{"compound": "amorphous In-Ga-Zn oxide (In:Ga:Zn = 2:1:1)", "system": "Ga atom (neighbours O at 1.88, 1.89, 1.99 and 2.23 Å; H at 1.64 Å; nearest metal Zn at 2.93 Å; 1.64 Å from the defect) at an O vacancy with one H 3.7 Å away (charge -1; as H on metal; the missing O was bonded to 1 In, 1 Ga and 1 Zn; the metals nearest to the vacant site are In at 2.2 Å, In at 2.6 Å, Ga at 3.3 Å, Zn at 3.6 Å and Ga at 3.8 Å)", "method": "LAK ΔSCF on r²SCAN geometries", "remark": "not checked against measurements; a learned potential made the glass; it may ionize in a larger cell; metals trap two of the electrons, and in HSE06 such forms are almost never as stable as charge +1; includes a lasting rearrangement of the glass; without the cell's charged background, about 0.2 eV higher per unit of positive charge", "ΔBE(Ga 2p) relative to the Ga mean in the defect-free film [eV]": -0.45}